Simulation summary

NiPd2PtGe4 [No. 6], -4.5% isotropic strain within the (001) plane by DFT-PBEsol → density of states within about 0.2 eV of the Fermi energy 0.361 states/eV per atom, strain-induced change in total energy 44.21 meV per atom, average in-plane normal stress (+ tensile, − compressive) -10.43 GPa
GeSiO4 [No. 65] by DFT-PBE → directionally averaged hole effective mass (harmonic mean) 1.284 m0